crystal, symmetry, system, method, work function [eV]
L12 Ni3Ge, Pm-3m, (110) surface, r2SCAN, 4.69
CaCoSi2, Cmcm, "(131) surface, no spin", r2SCAN, 3.88
monoclinic MnFeSi₂ (manganese iron silicide), P2₁, (102̄) surface plane, r2SCAN, 4.46
orthorhombic Ca₂Pd₄Ge₃ (calcium palladium germanide), Cmce, (021) surface plane, r2SCAN, 3.27
orthorhombic TaFeGe (tantalum iron germanide), Pnma, "(101) surface plane, no spin", PBEsol, 4.30
orthorhombic Y-Au compound Y₃Au(011), Pnma, -, r2SCAN, 3.25
tetragonal CaB₂C₂(001), I4/mcm, -, r²SCAN+rVV10, 1.72
Ti6In2O, C2/m, (22-1) surface, r2SCAN, 3.98
α-Sr₂CrO₄(001), I4/mmm, -, r2SCAN, 3.03
orthorhombic Ti₁₀Al₃Sb₃ (titanium aluminum antimonide), Fmm2, (100) surface plane, r2SCAN, 3.72
rhombohedral Mn-Co-Al compound MnCo₂Al₄(011̄2), R3̄m, -, r2SCAN, 4.15
monoclinic Fe-Co compound Fe₃Co₇(201), C2/m, -, r2SCAN, 4.39
tetragonal Fe-Co-Ni compound FeCo₄Ni₄(301), I4/mmm, -, r2SCAN, 4.94
monoclinic Zr₂NiAs (zirconium nickel arsenide), P2₁/m, "(111) surface plane, no spin", r2SCAN, 3.80
LiPtZn3, P213, (110) surface, r2SCAN, 3.96
Cu3Au-type Ni₃Pt(110), -, -, r2SCAN, 4.58
hexagonal CaAuSb (calcium gold antimonide), P6₃/mmc, (101̄3) surface plane, r²SCAN+rVV10, 3.29
cubic Ta-Nb-Os compound Ta₂NbOs(211), Fm3̄m, -, r2SCAN, 3.96
tetragonal trinickel phosphide(130), -, no spin, r2SCAN, 4.75
HfWN2, P4/mmm, (110) surface, r2SCAN, 2.83
orthorhombic ErPtSi (erbium platinum silicide), Pnma, (210) surface plane, r2SCAN, 3.90
rhombohedral Pt₂S₃ (platinum sesquisulfide), R3̄m, (0001) surface plane, r²SCAN+rVV10, 5.58
orthorhombic VCoB₃ (vanadium cobalt boride), Cmcm, "(010) surface plane, no spin", r2SCAN, 5.08
hexagonal La₂RhGe₃ (lanthanum rhodium germanide), P6/mmm, (101̄1) surface plane, r2SCAN, 3.07
PdP2, C2/c, (100) surface, r2SCAN, 5.25
L10 MnPd, P4/mmm, (110) surface, r2SCAN, 4.11
tetragonal Fe-Ni-Pt compound FeNiPt₆(112), P4/mmm, -, r2SCAN, 5.29
cubic Ni-Ta-Al compound Ni₂TaAl(331), Fm3̄m, no spin, r2SCAN, 4.59
TlNbSe2, P-6m2, (0001) surface, r2SCAN, 2.83
cubic Th-Hg-Sn compound ThHg₂Sn(331), Fm3̄m, -, r2SCAN, 3.89
tetragonal Fe-Co compound Fe₂Co₃(107), I4/mmm, -, r2SCAN, 4.61
rhombohedral Mn-Ir-Ga compound MnIr₂Ga₄(011̄2), R3̄m, -, r2SCAN, 4.24